Computed values

Sb at the Ga position in wurtzite gallium mononitride (charge state q = 0) was studied in HSE, where its Sb-N bond length (3 nearest N atoms) equals 2.08 angstrom, its Sb–N bond-stretching force constant (3 nearest N neighbours) equals 11.6 eV/Å², its Sb–N distance (4th nearest N atom) equals 2.69 angstrom and its Sb–N stretching force constant for the 4th nearest N atom equals 0.2 eV/Å².